Computed values

compound & space group & case & theory & volume per atom [Å³/atom] \\
\hline
hexagonal NbWIr₆ & P6̄m2 & under uniaxial strain of +1% in the [0001] direction & CHGNet 0.3.0 (machine-learned potential) & 15.0 \\